| formula | method | shortest N–Pt bond length between adsorbate and surface [Å] |
|---|---|---|
| N adatom on Pt(111) | rev-vdW-DF2 | 1.93 |